When Os(0001) on TiC(110) (rock salt structure) is calculated with r2SCAN+rVV10, the metal–substrate distance is 1.48 Å.
We ran r2SCAN+rVV10 on ZnWO₄(010) with a Ru(0001) overlayer and found that its metal–substrate distance is 1.93 Å.
When Zr-terminated CaZrO₃(010) with a Pt(001) overlayer is calculated with r2SCAN+rVV10, the metal–substrate distance is 2.07 Å.
When KTaO₃(110) with a Cr(110) overlayer is calculated with r2SCAN+rVV10, the metal–substrate distance is 1.28 Å.
We ran r2SCAN+rVV10 on Sc₂O₃(110) with a V(110) overlayer and found that its metal–substrate distance is 1.66 Å.
We ran r2SCAN+rVV10 on LaScO₃(100) with a V(110) overlayer and found that its metal–substrate distance is 1.41 Å.
We ran r2SCAN+rVV10 on Ca-terminated CaSnO₃(010) with a Pt(111) overlayer and found that its metal–substrate distance is 2.39 Å.
We ran r2SCAN+rVV10 on tetragonal zirconia-type ZrO₂(001) with a Ni(111) overlayer and found that its metal–substrate distance is 1.68 Å.
When YF₃(111) with a Sc(0001) overlayer is calculated with r2SCAN+rVV10, the metal–substrate distance is 1.26 Å.
When MgCO₃(10−14) with a Re(0001) overlayer is calculated with r2SCAN+rVV10, the metal–substrate distance is 2.32 Å.
When MgO(110) with a Be(0001) overlayer is calculated with r2SCAN+rVV10, the metal–substrate distance is 2.17 Å.
We ran r2SCAN+rVV10 on Fe(110) on Pb-ended PbTiO3(100) (tetragonal perovskite structure) and found that its metal–substrate distance is 2.25 Å.
We ran r2SCAN+rVV10 on W(110) on HfO2(110) (polar orthorhombic hafnia structure) and found that its metal–substrate distance is 2.05 Å.
When brookite-type TiO₂(110) with a Ta(110) overlayer is calculated with r2SCAN+rVV10, the metal–substrate distance is 1.21 Å.
When SrSnO₃(001) with a Ni(111) overlayer is calculated with r2SCAN+rVV10, the metal–substrate distance is 1.29 Å.
We ran r2SCAN+rVV10 on polar orthorhombic hafnia-type HfO₂(110) with a V(110) overlayer and found that its metal–substrate distance is 1.24 Å.
When TiO2-terminated BaTiO₃(001) with a V(110) overlayer is calculated with r2SCAN+rVV10, the metal–substrate distance is 1.50 Å.
We ran r2SCAN+rVV10 on HfSiO₄(100) with a Ni(111) overlayer and found that its metal–substrate distance is 1.86 Å.
We ran r2SCAN+rVV10 on LaInO₃(010) with a Pt(001) overlayer and found that its metal–substrate distance is 1.62 Å.
We ran r2SCAN+rVV10 on rutile-type TiO₂(110) with a V(110) overlayer and found that its metal–substrate distance is 1.17 Å.
When Zr(0001) on YOF(0001) (rhombohedral oxyfluoride structure) is calculated with r2SCAN+rVV10, the metal–substrate distance is 1.23 Å.
We ran r2SCAN+rVV10 on LaAlO₃(10−10) with a W(110) overlayer and found that its metal–substrate distance is 1.49 Å.
When La-terminated La₂SiO₅(010) with a Pt(001) overlayer is calculated with r2SCAN+rVV10, the metal–substrate distance is 2.13 Å.
When WO₃(−101) with a Co(0001) overlayer is calculated with r2SCAN+rVV10, the metal–substrate distance is 1.37 Å.